Computed values

| crystal | case | functional | remark | result |
|---|---|---|---|---|
| layered hexagonal phase of AlN containing magnesium at 16.7% and titanium at 16.7% of the cation sites, constrained to stay flat | ε_xx = ε_yy = -3% referred to the wurtzite phase's (0001) plane, one SQS realization, Al32Mg8Ti8N48 | r2SCAN | not checked against measurements | a 3.094 angstrom; c 4.598 angstrom |
| ferroelectric orthorhombic hafnia | O-O pair (O_i–O_i), charge -1, spin 1/2, about C1 symmetry, nucleus: O with 3 Hf at 2.04 to 2.17 Å, 2.51 Å from the atom with the most spin | PBEsol on HSE06 geometries | this charge is never the stable one; the electron may be partly the host's own | isotropic ¹⁷O HFCC -5.37 MHz; ¹⁷O dipolar hyperfine coupling T (A∥ = a_iso + 2T) -7.52 MHz; ¹⁷O nuclear quadrupole coupling e²Qq/h 1.41 MHz; atomic spin population (Voronoi partitioning) 0.046 electrons |